First-principles data

[PBE0-1/3] Li₂YScSe₂S₂ [P2/m] (remark: doubtful: it includes the strain energy of another functional's geometry): Li₂YScSe₄–Li₂YScS₄ mixing energy (P2/m endmembers as reference) = 3.874 meV/atom